La2ScAg in I4/mmm, no. 139 by RPA@r2SCAN (remark: doubtful: it includes the strain energy of another functional's geometry) => heat of formation -0.1 eV/atom
LiCdBN2 in I-4m2, no. 119 by r2SCAN+rVV10 => heat of formation -0.6 eV/atom
Ti4Cr3C2N5 in R3m by rMS-RPBEl (remark: doubtful: it includes the strain energy of another functional's geometry) => heat of formation -0.9 eV/atom
CaWSe4 in P2/c, no. 13 by WC (remark: doubtful: it includes the strain energy of another functional's geometry) => heat of formation -0.7 eV/atom